Simulation summary

Experiment gives Fe0.5Co0.5 (alloy) an ordered moment of 2.9 μB (for Fe, neutron diffraction). Calculations on CoFe in Cmmm, #65 with GGA-PBEsol yield a density of states within about 0.4 eV of the Fermi energy of 0.916 states/eV per atom, an electron spin polarization in an energy window around E_F of -60.07 % and a largest single-site spin moment (m_max) of 2.586 μB.
Calculations on In substituting for C in Ge5C in I-4m2 (1 in 5) with GGA-PBEsol yield a density of states within about 0.4 eV of the Fermi energy of 0.142 states/eV per atom.
With DFT-LDA, we obtain for IrPtGe2 in Pmn2_1, #31 a density of states within about 0.4 eV of the Fermi energy of 0.183 states/eV per atom.
Calculations on a freestanding sheet of ZrPt2Se3Te3 with DFT-LDA (remark: doubtful: the average over energy may be far from the value at the Fermi level itself, and can even change the other way) yield a density of states within about 0.4 eV of the Fermi energy of 0.244 states/eV per atom.
With GGA-PBEsol, we obtain for B substituting for C (site 3 of 3) in Si4C3Ge in Pm (8.33% B) a density of states within about 0.4 eV of the Fermi energy of 0.094 states/eV per atom.
With RPBE, we obtain for K6CSe in C2/m, #12 (remark: doubtful: it relaxed to a cell whose proportions differ from the given one's by over 8%) a density of states within about 0.4 eV of the Fermi energy of 0.561 states/eV per atom.
Calculations on tellurium in Pm-3m, #221 with WC yield a density of states within about 0.4 eV of the Fermi energy of 0.571 states/eV per atom.
With DFT-LDA, we obtain for Co2Ni2Si7Ge in Fmm2, #42 a density of states within about 0.4 eV of the Fermi energy of 0.231 states/eV per atom.
With GGA-PBEsol, we obtain for NbSiC2 in P6_3mc, #186 a density of states within about 0.4 eV of the Fermi energy of 0.400 states/eV per atom.
With r²SCAN, we obtain for TiFeB2 in Pmn2_1, #31 (remark: not the ground state) a density of states within about 0.4 eV of the Fermi energy of 0.358 states/eV per atom, an electron spin polarization in an energy window around E_F of 12.15 % and a largest single-site spin moment (m_max) of 2.103 μB.
With DFT-LDA, we obtain for Ta3Nb3W2 in Pmmm, #47 a density of states within about 0.4 eV of the Fermi energy of 1.040 states/eV per atom and a mixing energy relative to Ta3W5 and Ta3Nb5 in the Pmmm structure of 8.859 meV/atom.
With SCAN, we obtain for spinel trinickel tetrasulfide a density of states within about 0.4 eV of the Fermi energy of 0.533 states/eV per atom.
Calculations on PtCuSn2 in P-6m2 with GGA-PBE yield a density of states within about 0.4 eV of the Fermi energy of 0.365 states/eV per atom.
With GGA-PBEsol, we obtain for C substituting for N (next to 4 Nb and 2 Ti) in TiNbN2 in Pmm2 (25% C) a density of states within about 0.4 eV of the Fermi energy of 0.658 states/eV per atom.
With DFT-LDA, we obtain for substitutional As on the Sn site (site 2 of 2) in SnGe4 in Cm, #8 (1 in every 6 substituted) a density of states within about 0.4 eV of the Fermi energy of 0.129 states/eV per atom.
With GGA-PBEsol, we obtain for substitutional Mg on the Ti site (next to 10 Pd and 4 Ti) in Ti3Pd5 in P4/mmm, #123 (1 in every 12 substituted) a density of states within about 0.4 eV of the Fermi energy of 0.783 states/eV per atom.
With GGA-PBE, we obtain for substitutional Ru on the Ta site (site 2 of 2) in TaWN2 in Pmm2, #25 (1 in every 6 substituted) a density of states within about 0.4 eV of the Fermi energy of 0.380 states/eV per atom.
With GGA-PBE, we obtain for PtPd2 in I4/mmm, #139 (remark: doubtful) a density of states within about 0.4 eV of the Fermi energy of 1.586 states/eV per atom.
With optB88-vdW, we obtain for substitutional Al on the Sn site (next to 4 Ge) in Sn3CGe2 in P3m1, #156 (1 in every 12 substituted) a density of states within about 0.4 eV of the Fermi energy of 0.183 states/eV per atom.
Calculations on In4PAs2Sb in Cmmm, #65 with r²SCAN yield a density of states within about 0.4 eV of the Fermi energy of 0.458 states/eV per atom.
With r²SCAN, we obtain for Au substituting for Ni (site 7 of 8) in Ni8GeSi3 in Pm (12.5% Au) a density of states within about 0.4 eV of the Fermi energy of 0.421 states/eV per atom.
Calculations on substitutional Sb on the Nb site in NbMoS2Se2 in P-6m2, #187 (1 in every 4 substituted) with PBE+D3(BJ) (remark: doubtful) yield a density of states within about 0.4 eV of the Fermi energy of 0.271 states/eV per atom.
Calculations on Zr2TiPdSi4 in Pm with GGA-PBEsol yield a density of states within about 0.4 eV of the Fermi energy of 0.580 states/eV per atom.
Calculations on substitutional Ta on the Hf site (next to 2 C and 4 N) in Hf4CN3 in Cmmm, #65 (1 in every 16 substituted) with GGA-PBEsol yield a density of states within about 0.4 eV of the Fermi energy of 0.257 states/eV per atom.
Calculations on a neutral As interstitial in Nb2CAs MAX phase in P63/mmc (32-atom cell) with r²SCAN yield a density of states within about 0.4 eV of the Fermi energy of 0.374 states/eV per atom.
With PBE+D3(BJ), we obtain for HfPtSe3Te in P3m1, #156 a density of states within about 0.4 eV of the Fermi energy of 0.225 states/eV per atom.
With GGA-PBE, we obtain for substitutional vanadium on the Mo site (site 1 of 2) in TiNb2Mo2N5 in P3m1, #156 (25% V doping) a density of states within about 0.4 eV of the Fermi energy of 0.343 states/eV per atom.
Calculations on substitutional Bi on the vanadium site in rutile vanadium dioxide in P4_2/mnm, #136 (1 in every 8 substituted) with GGA-PBEsol yield a density of states within about 0.4 eV of the Fermi energy of 0.442 states/eV per atom, an electron spin polarization in an energy window around E_F of 69.98 %, a total spin magnetic moment of the cell of 5.999 μB and a largest single-site spin moment (m_max) of 0.805 μB.
Calculations on substitutional Au on the Ag site (next to 10 Ag and 2 Al) in AgAl in P2/m, #10 (1 in every 16 substituted) with GGA-PBE (remark: doubtful) yield a density of states within about 0.4 eV of the Fermi energy of 0.291 states/eV per atom.
With GGA-PBE, we obtain for substitutional Mg on the In site in TlInBi2 in Pmma, #51 (12.5% Mg doping) (remark: doubtful: the cells may differ in a second way, such as a distortion that only some of them made, so their differences needn't come from the stated change) a density of states within about 0.4 eV of the Fermi energy of 0.460 states/eV per atom.
With GGA-PBEsol, we obtain for substitutional Si on the C site in Ta2Nb3CN4 in P3m1, #156 (1 in every 4 substituted) a density of states within about 0.4 eV of the Fermi energy of 0.317 states/eV per atom.
With WC, we obtain for a neutral O vacancy (next to 2 Mg and 2 Mo) in Mg2Mo3O8 in P63mc (26-atom cell) (remark: doubtful: the average over energy may be far from the value at the Fermi level itself, and can even change the other way) a density of states within about 0.4 eV of the Fermi energy of 0.162 states/eV per atom.